Calculated properties

crystal	symmetry	case	theory	result
V2Mo3O12	C2/c	element: V	PBEsol+U+V	mean U by linear response 6.89 eV; mean V to the ligands by linear response 1.78 eV; d share of the valence-band top by PBEsol+U+V 39 %
PbBiO₂(NO₃)	C222₁	-	HSE06	theoretical band gap 3.88 eV